Crystal, Space group, Case, Method, Result
MoNb7, I4/mmm, -, GFN1-xTB (tight binding), min. optical phonon freq. at Γ (imag. as negative) 95.57 cm-1
NbSe2Te2Zr, P2/m, -, rev-vdW-DF2, min. optical phonon freq. at Γ (imag. as negative) 91.94 cm-1
Cd2MgS2Te, P3m1, -, PET-OMat-S (machine-learned potential), min. optical phonon freq. at Γ (imag. as negative) 33.74 cm-1; orientation-averaged phonon thermal conductivity at 300 K 4.615 W/m·K; lattice thermal conductivity perpendicular to the c axis at 300 K 5.540 W/m·K; κL along the c axis at 300 K 2.764 W/m·K; mean κ_lat of the monoisotopic crystal at T = 300 K 4.732 W/m·K
As2EuMg2, P-3m1, "-1.5% biaxial strain in the (0001) plane, other dimensions held", r²SCAN, min. optical phonon freq. at Γ (imag. as negative) 103.0 cm-1
CHf2, P-31m, -, SG4, min. optical phonon freq. at Γ (imag. as negative) 67.01 cm-1
Cu2Mg3Rh, P4/mmm, -, r²SCAN, min. optical phonon freq. at Γ (imag. as negative) 106.8 cm-1
Cu2NiPt, P4/mmm, -, r²SCAN, min. optical phonon freq. at Γ (imag. as negative) 137.4 cm-1
B2C2Ca, Pnnm, -, GGA-PBEsol, min. optical phonon freq. at Γ (imag. as negative) 129.1 cm-1
Hf2MoAu, P4/mmm, -, GGA-PBEsol, min. optical phonon freq. at Γ (imag. as negative) 85.44 cm-1
BaSnF4 (barium tetrafluorostannate), Amm2, -, GGA-PBEsol, min. optical phonon freq. at Γ (imag. as negative) 92.07 cm-1; mean high-frequency relative permittivity 2.845; orientationally averaged refractive index in the long-wavelength limit 1.687
O8Ti3W, Immm, -, r²SCAN, min. optical phonon freq. at Γ (imag. as negative) 111.0 cm-1
BiNaSrZn, F-43m, on the lattice of NaSrHgBi, r²SCAN, min. optical phonon freq. at Γ (imag. as negative) 54.63 cm-1